Calculated properties

PBE gives ordered In<sub>0.5</sub>Ga<sub>0.5</sub>AlO<sub>3</sub> [R3, No. 146] a directional harmonic mean hole mass ⟨1/m<sub>h</sub>*⟩⁻¹ of 1.892 mₑ, a Hill-averaged shear modulus G<sub>H</sub> of 92.02 GPa, a Hill-averaged Young's modulus of 237.9 GPa, a C11 of 357.7 GPa and a C12 of 147.6 GPa.

r²SCAN predicts that a two-dimensional (2D) nanosheet of HfPtS<sub>2</sub>Te<sub>2</sub> (uniaxial strain of +3% in the sheet plane, transverse to the shortest primitive vector, no Poisson relaxation) (remark: doubtful) has an ionization energy of 4.64 eV.